## Te-doped Ge (Fd-3m, 8.1×10²⁰ cm⁻³, 1.85 at.% substitutional Te), non-SOC calculation, ordered array of neutral impurities, host at its undoped r2SCAN lattice constants, conduction band edge defined at L
LAK on r2SCAN geometries results
remark: not checked against measurements
change in VBM energy due to doping, with the host atom cores as reference: -0.108 eV
remaining spectral weight at the top of the valence band: 97 %
Te contribution to the valence band maximum: 2.7 %
shift of the conduction band minimum on doping, referenced to the host atomic cores: -0.198 eV
retained spectral weight at the conduction band minimum (CBM): 82 %
percentage contribution of tellurium to the conduction band minimum (CBM): 8.4 %

## N-vacancy defect near the interface between Al₂O₃ and Al₀.₂₅Ga₀.₇₅N(0001), 1.5 Å into the Al0.25Ga0.75N from interface 1, the Ga face, (0001), of Al0.25Ga0.75N against Al2O3, total charge +1, reaction: the N vacancy + H2 → 2 H on its cations
r2SCAN + transition-state theory with a kT/h prefactor results
remark: one path at one site in one model; the H2 is bound to the site; not checked against measurements
log10(k_rev/s⁻¹) with zero-point energy correction at 125 °C: -9.7
log10(k_rev/s⁻¹) with zero-point energy correction at 400 °C: -0.2

## oxygen atom at a regular site near the amorphous HfO₂/amorphous InGaZn₄O₇ interface, 2.0 Å into the amorphous InGaZn4O7 from interface 2, total charge +1, reaction: O-H → H on another O, sought towards the channel's middle
HSE06 results
remark: one path at one site in one model; the reactants have a lower arrangement; not checked against measurements
activation energy of the forward reaction: 0.92 eV
total-energy change from initial to final state: -0.26 eV

## gaseous MoMe(CO), name: carbonyl(methyl)molybdenum
ωB97X-D3(BJ) results
Hirshfeld charge of the molybdenum atom: 0.37 e
methyl ligand charge (Hirshfeld): -0.32 e
Hirshfeld (stockholder) charge of bound CO: -0.05 e
Hirshfeld atomic spin population of molybdenum: 4.43
spin population on the CH₃ ligand from Hirshfeld analysis: 0.10
Hirshfeld Nα − Nβ for the carbonyl ligand: 0.46

## bare Ru(0001), tetrakis(tert-butoxo)hafnium adsorbed on a full inhibitor layer of acetylacetone (enol) (bound by Hacac → C5H7O2* + ½ H2; 2.5 per nm²), less one molecule per cell,, 1.57 nm² cell, gas at 10 Pa
transition-state theory on optB88-vdW//r2SCAN+rVV10 results
remark: not checked against measurements; with estimated vibrations
base-10 logarithm of the equilibrium fractional coverage of the intact adsorbate at 250 °C, without reactions: -3.2

## gas-phase dissociative electron attachment e⁻ + GeMe3(NH2) → GeMe3⁻ + NH2
r2SCAN-D4//ωB97X-D3(BJ) results
remark: not checked against measurements
thermochemical reaction threshold ΔE(0 K): 2.42 eV

## gas-phase reaction MgCp(SiMe3) → MgCp + SiMe3
a collision-limit estimate on CCSD(T)//PBE0-D3(BJ) results
remark: not checked against measurements
upper limit of log10 k∞ (k∞ in s⁻¹) at 200 °C: -9.4
upper limit of log10 k∞ (k∞ in s⁻¹) at 300 °C: -4.7
upper limit of log10 k∞ (k∞ in s⁻¹) at 400 °C: -1.4

## clean (111) surface of iridium, surface Ir atom (bonded to 9 Ir, and to C and Si of the adsorbate; 0.4 Å above the adsorbate-free surface's top heavy atom; one of 2 alike) beside reacted SiMe3(NHSiMe3) (split into C4H13NSi2 (on Ir) and 2 × CH3 (on Ir)), adsorbate coverage of 0.98 per nm²
RPBE ΔSCF on r2SCAN+rVV10 geometries results
remark: its lab check passed, but had no case like this; other products may be lower
Ir 4f7/2 core-electron binding energy (CEBE) from EF on a scale anchored to one measured line: 60.66 eV
XPS chemical shift of Ir 4f7/2 from the substrate component: -0.14 eV

## adsorbed N₂H₄ on Mo(110) with preadsorbed O at 10.7 atoms/nm², supercell area of 1.12 nm²
RPBE//rev-vdW-DF2 results
remark: the same calculation in rev-vdW-DF2 missed its lab check on clean surfaces; the layer has a lower arrangement that the search missed
chemisorption or physisorption energy (negative if bound): -0.94 eV
change in adsorption energy relative to the clean surface (positive = weaker binding): -0.03 eV

## Sr-doped monoclinic ZrO₂ (P21/c) with Sr on 3.12% of cation sites and charge-compensating vacancies on 1.56% of O sites, in-plane lattice fixed to the polar phase's (001) plane at -1% biaxial strain, most stable orientation of this phase, one Zr₃₁SrO₆₃ special quasirandom structure
r2SCAN+rVV10 results
remark: not checked against measurements
calculated band gap (counting any defect levels): 4.18 eV

## gaseous GaMe(NH2), name: amido(methyl)gallium
B2GP-PLYP-D3(BJ)//ωB97X-D3(BJ) results
remark: not checked against measurements
IP_vert: 7.45 eV
first adiabatic ionization energy: 6.24 eV
EA_vert: 0.70 eV
adiabatic electron affinity: 1.12 eV
E(neutral) − E(anion) at the anion's equilibrium geometry: 1.41 eV

## freestanding Hf₀.₅Zr₀.₅O₂ membrane with (111) faces and 5 cation layers, derived from the polar oIII polymorph (Pca2_1), Ps along c, interleaved Hf and Zr atomic layers, double-sided H₂O adsorption, 1 per side per 45 Å² cell
one-shot HSE06 on r2SCAN+rVV10 orbitals and geometries results
remark: not checked against measurements; sensitive to the arrangement of H
change in ionization potential relative to the bare film (from the bulk VBM, averaged over both surfaces): -0.03 eV

## gaseous NiHI, name: hydridoiodonickel
binary-encounter-Bethe (BEB) theory on Hartree-Fock orbitals with an ωB97M-V threshold results
remark: not checked against measurements; Hartree-Fock's electronic state may differ from DFT's
σ_ion (total, electron impact, 70 eV): 8.97 Å²
σ_ion (total, electron impact, 100 eV): 8.34 Å²
σ_ion (total, electron impact, 200 eV): 6.40 Å²
σ_ion (total, electron impact, 500 eV): 3.81 Å²
σ_ion (total, electron impact, 1000 eV): 2.36 Å²

## gaseous MoCl5(SMe2)
PBE0-D3(BJ) results
shortest Mo-Cl bond in the coordination sphere of the central atom: 2.251 Å
maximum centre–ligand Mo–Cl bond distance: 2.316 Å
Mo-S bond length (central atom to ligand): 2.644 Å
central Mo atomic charge from intrinsic atomic orbitals: 1.18 e
q(Mo) of the central atom from Bader analysis: 2.11 e

## (001) rs-MgO/rs-BeO SL, 4 and 2 cation planes in turn, stress-free, space group Pmn21
DD-PBE0 on r2SCAN+rVV10 geometries results
remark: not checked against measurements; the rock-salt cell is probably only metastable
calculated band gap: 7.74 eV

## 2-atom Ir cluster on bare NiSi(010), in the setting Pnma, whose b is the shortest axis, most stable isomer identified, with any surface reaction
r2SCAN+rVV10 results
remark: may include a change of the surface itself; it reacts with the surface, and a lower structure may well be missing; the thin slab distorts; the surface is metastable, as it has a lower form
minimum Ir-Ir interatomic distance in the cluster: 2.95 Å
minimum distance to surface Si atoms: 2.30 Å
Bader charge transfer from the cluster to the support (positive when the cluster loses electrons): -3.00 e
sum of the Hirshfeld spin moments of the cluster atoms: 0.0 Bohr magnetons
metal–support adhesion energy of the whole cluster, with the free cluster held in its adsorbed shape (positive if bound): 14.34 eV

## CoSi₂, {100}-microfaceted close-packed step (A step) on the (111) surface, CaF2 type, unreconstructed, intact Si-Co-Si terrace layer, step height 1 layer, vicinal plane (223), terrace width 15.2 Å, 3rd lowest-energy edge (PBEsol, midpoint μ), min. CN = 4 at Co, ΔN_Si = −1 per period vs. bulk + terraces
PBEsol results
remark: such dipoles came out smaller than the few measured ones
step-induced dipole moment μ per edge repeat (μ > 0 lowers the work function): 0.581 D

## gas-phase reaction Si(OCH3)3(CH2CH2CH3) + SiH3OH → Si(OCH3)2(OSiH3)(CH2CH2CH3) + CH3OH, second reactant: a molecular model of a lone silanol, in its smallest model; surface modeled: silica
ωB97X-D3(BJ) results
internuclear separation of the reacting Si–O bond in the first reactant: 1.64 Å
Mayer bond order (MBO) of the reactive Si–O bond in the first reactant: 1.21
q_Hirshfeld(Si) in the first reactant: 0.51 e
internuclear distance of the reacting H–O bond in the second reactant: 0.96 Å
MBO of the reacting H–O bond in reactant 2: 0.94

## the fourth intermediate in the aqueous cleavage of the Ta-O bond of TaO(OH)2-OTaO(OH)2 (a cluster model of Ta2O5) by H2O2 (keeping its O-O bond), 3 further explicit waters, etchant at 1 mol/L, a path on which the metal first binds the new group; at this point: with the bond whole and a new group other than water on the metal
B3LYP-D4/C-PCM results
tantalum–oxygen separation along the bond to the leaving group: 2.142 Å

## amorphous oxide with a metal composition of In:Ga:Zn = 4:1:1, O atom (neighbours In at 2.06 Å (which has 5 O), In at 2.11 Å (5 O), In at 2.12 Å (5 O); 2.57 Å from the defect) at an O vacancy holding one H (charge +1; as H on metal; the missing O was bonded to 2 In and 2 Ga; nearest metals Ga at 1.8 Å, Ga at 2.0 Å, In at 2.3 Å, In at 2.4 Å and Ga at 3.4 Å)
HSE06 on r2SCAN geometries results
remark: such values missed their lab check; a learned potential made the glass
nuclear quadrupole coupling constant C_Q of ¹⁷O: 4.94 MHz
electric-field-gradient (EFG) asymmetry η: 0.29

## gaseous CuF(NH2), name: amidofluorocopper
ωB97M-V//ωB97X-D3(BJ) results
remark: not checked against measurements; the double hybrid and the other functionals disagree
EA_vert: 2.20 eV
adiabatic electron affinity: 2.37 eV
E(neutral) − E(anion) at the anion's equilibrium geometry: 2.81 eV

## aqueous cleavage of the Si-Si bond of SiF-Si at a corner of a ten-atom cage cut from silicon and capped with H, as on a (111) face (a cluster model of silicon) by F⁻, microsolvated by 3 extra waters, 1 mol/L etchant, associative route, not the most favorable path found
ωB97M-V/C-PCM//B3LYP-D4 results
remark: this method missed its lab check
activation free energy at 25 °C (largest rise from the reactants or any earlier minimum): 69.5 kJ mol⁻¹

## polar o-ZrO₂ co-doped on the cation sublattice with Lu (3.12%) and Nb (3.12%), zero external stress, one Zr₃₀LuNbO₆₄ SQS supercell, one domain, index 1 for the long axis and 3 for the polar axis, pointing along P relative to fluorite
HSE06 results
remark: not checked against measurements
elastic constant C11: 337 GPa
elastic constant C22: 398 GPa
elastic constant C33: 391 GPa
elastic constant C23: 128 GPa
elastic constant C13: 95 GPa
elastic constant C12: 128 GPa

## the reaction AlBrCl* → AlCl* + Br* on Al-terminated Al3Ti(110)
r2SCAN+rVV10//rev-vdW-DF2 results
remark: this method puts whole depositions too far uphill
ΔE_rxn (species adsorbed separately): 0.31 eV